DFT results

| Crystal | Case | Functional | Remark | Vacancy-hop activation energy relative to Ni self-diffusion (migration barrier difference minus binding energy) [eV] |
|---|---|---|---|---|
| B_Ni substitutional defect in amorphous Ni$_{55}$W$_{45}$ | mean of the per-site values | RPBE on r2SCAN geometries | the same calculation in r2SCAN missed its lab check; a learned potential made the glass; some hops differ from the host atom's; only 2 sites gave a value; sites were chosen for an easy hop of the host's atom | -0.49 |